hydroxylated wurtzite ZnO(10-10), with 3.0 terminal OH, 3.0 bridging OH and 3.0 H2O per nm², surface O atom (bonded to 2 H and Zn; donating 2 H bonds to O; level with the surface's top heavy atom; one of 4 alike) | r2SCAN ΔSCF on r2SCAN+rVV10 geometries | core-level O 1s binding energy (from the vacuum level, calibrated to one measured line): 537.30 eV | core-level O 1s binding-energy shift (relative to the substrate's own line): 2.34 eV | initial-state part of the O 1s shift (relative to the substrate's own line): 0.64 eV | final-state (screening) part of the O 1s shift (relative to the substrate's own line): 1.70 eV
methylated amorphous SiO2 (a model of SiOCH), with 2.8 Si-CH3 and 1.4 OH per nm², carrying the product of C-H* + RuO4 → C-(RuO4·H)*, reaction RuO2(OH)(μ-O)* + H2 → RuHO(OH)2(μ-O)*, 1.45 nm² cell, gas at 10 Pa | transition-state theory on rev-vdW-DF2//r2SCAN+rVV10 (remark: not checked against measurements; one patch of a glass that a learned potential made; the product can fall back, so it assumes a further step that takes 1 s; the slab may have a lower form) | log10 of the net rate per site in s⁻¹, ignoring competing reactions (150 °C): -10.9 | log10 of the net rate per site in s⁻¹, ignoring competing reactions (250 °C): -8.3 | log10 of the net rate per site in s⁻¹, ignoring competing reactions (350 °C): -7.0 | log10 of the net rate per site in s⁻¹, ignoring competing reactions (450 °C): -7.3
bridged organosilica glass (SiCOH) with 25% CH2 and 75% O bridges (simulated as Si32C16O48H32), one CH4 molecule, at one cell's bottleneck, in a ring of 10 Si, 3 C and 7 O atoms, centred 1.65 Å from the nearest atom of the undisturbed glass, closest contact H to H 1.86 Å, at the transition state | r2SCAN+rVV10 (remark: the glass is a bond-switching model) | harmonic wavenumber of the guest with the glass held still (7th highest mode): 1350 cm-1 | harmonic wavenumber of the guest with the glass held still (8th highest mode): 1330 cm-1 | harmonic wavenumber of the guest with the glass held still (9th highest mode): 1310 cm-1 | harmonic wavenumber of the guest with the glass held still (10th highest mode): 500 cm-1 | harmonic wavenumber of the guest with the glass held still (11th highest mode): 390 cm-1 | harmonic wavenumber of the guest with the glass held still (12th highest mode): 300 cm-1
elementary step CCHCCHC* + * → CHCCHC* + C* on Rh(111) | rev-vdW-DF2 (remark: this method missed its lab check) | activation barrier from the adsorbed reactant: 1.15 eV